Computed values

## Y2SeOF2 (space group P4mm)
RPA@r2SCAN results
remark: doubtful: the cell and its end members may not have kept one structure
YOF–YSeF mixing energy (P4/nmm endmembers as reference): 304.2 meV/atom